Simulation summary

When the V_Zn–V_Zn complex in indium gallium zinc oxide (InGaZnO4) (space group P2/m, monoclinic) (Ga and Zn ordered in rows, charge -1, spin 1/2, about C1 symmetry, nucleus: In with 5 O at 2.09 to 2.18 Å, 3.23 Å from the atom with the most spin) is calculated with HSE06 (remark: the isotropic part lacks core polarization), the smallest-magnitude principal value of the ¹¹⁵In hyperfine tensor is -4.66 MHz, the principal ¹¹⁵In hyperfine coupling constant of intermediate magnitude is -6.78 MHz and the ¹¹⁵In HFC tensor principal value of greatest magnitude is -7.03 MHz.

We ran HSE06 on the H_i–O_i complex in bixbyite In2O3 (space group Ia-3, cubic) (charge 0, spin 1/2, about C1 symmetry, nucleus: In with 7 O at 2.16 to 2.39 Å and 1 H at 2.43 Å, 2.18 Å from the atom with the most spin) (remark: this charge is never the stable one; the isotropic part lacks core polarization) and found that its smallest-magnitude principal value of the ¹¹⁵In hyperfine tensor is -131 MHz, its principal ¹¹⁵In hyperfine coupling constant of intermediate magnitude is -138 MHz and its ¹¹⁵In HFC tensor principal value of greatest magnitude is -142 MHz.